## BaZnPF [No. 129], (100) facet, 8.3 Å slab
r²SCAN results
E_vac − E_CBM: 2.42 eV

## InGaP2 (indium gallium phosphide) [No. 156], (11-20) facet, 6.1 Å slab
PBE results
E_vac − E_CBM: 4.39 eV